Simulation summary

PBEsol predicts that a (10-10) thin film of Ga2Pd2ScLa (about 12 Å thick, with Zn for the outermost Ga) has a vacuum work function of 4.23 eV. r2SCAN predicts that the (11-20) surface plane of AlAuV4C2 in P-6m2, #187 (5.8 Å film) has a vacuum work function of 4.08 eV. r2SCAN+SOC predicts that the (10-10) surface plane of Rh3Y2Si in P6_3/mmc, #194 (14.2 Å film) has a vacuum work function of 3.22 eV. HSE06 gives the (110) surface plane of Zn5Mn2 in C2/c, #15 (8.6 Å film) (remark: not the ground state) a vacuum work function of 4.17 eV. HSE06 gives the (110) surface plane of BiGaPd2Ti2 in I-42d, #122 (6.5 Å film) (remark: doubtful: the run may have ended in a false, metastable or unconverged electronic or spin state) a vacuum work function of 4.08 eV. HSE06 gives the (10-10) surface plane of Hf3C2N in P-3m1, #164 (5.6 Å film) a vacuum work function of 4.34 eV. HISS predicts that the (110) surface plane of AuNiTaTi in P4mm, #99 (4.5 Å film) has a vacuum work function of 4.27 eV. r2SCAN+rVV10 gives the (110) surface plane of InAgAuCa in F-43m, #216 (4.9 Å film) a vacuum work function of 3.17 eV. HSE06 gives the (010) surface plane of Mn2La3N5 in Immm, #71 (7.5 Å film) (remark: not the ground state) a vacuum work function of 2.82 eV. PBEsol predicts that a (110) film of Hf2NbGa (about 7 Å thick) has a vacuum work function of 4.47 eV. r2SCAN predicts that the (110) surface plane of AuNb3 in P4/mmm, #123 (11.9 Å film) has a vacuum work function of 4.42 eV. SOGGA predicts that the (010) surface plane of Zr2Hf4CN5 in C2/m, #12 (9.6 Å film) has a vacuum work function of 3.04 eV.